{"formula": "antipolar orthorhombic (Pbca) Hf0.5Zr0.5O2 with Sc on 6.25% of the cation sites and compensating vacancies on 1.56% of the O sites", "case": "clamped to the polar phase's (111) plane at +2% biaxial strain, in its own lowest orientation, one quasi-random Hf15Zr15Sc2O63 cell", "xc": "r²SCAN+rVV10", "mean Bader charge of Sc [e]": 2.12, "mean Bader charge of Hf [e]": 2.73, "mean Bader charge of Zr [e]": 2.69, "mean Bader charge of O [e]": -1.36}
{"formula": "monoclinic (P21/c) HfO2 with Sc on 6.25% of the cation sites and compensating vacancies on 1.56% of the O sites", "case": "clamped to the polar phase's (111) plane at +3% biaxial strain, in its own lowest orientation, one quasi-random Hf30Sc2O63 cell", "xc": "r²SCAN+rVV10", "mean Bader charge of Sc [e]": 2.11, "mean Bader charge of Hf [e]": 2.72, "mean Bader charge of O [e]": -1.36}
{"formula": "Sc-doped tetragonal (P42/nmc) ZrO2 with Sc on 6.25% of cation sites and compensating vacancies on 1.56% of O sites", "case": "lattice-matched to the polar phase's (111) plane under -2% biaxial strain, own minimum-energy orientation, cation disorder from a single Zr30Sc2O63 SQS", "xc": "r²SCAN+rVV10", "mean Bader charge of Sc [e]": 2.12, "mean Bader charge of Zr [e]": 2.69, "mean Bader charge of O [e]": -1.35}